DFT results

Compound  System  Method  Remark  Isotropic part of the 1H hyperfine tensor at the atom with the largest spin, charge state 0 [MHz]
interstitial H near the interface of amorphous Al2O3 on SnO(001)  depth of 4.9 Å in amorphous Al2O3 from interface 2, 1 O neighbor(s) in charge state +1, 2 Al neighbor(s) in charge state -1  HSE06+D3(BJ)  one site in one model; this method missed its lab check  1404.7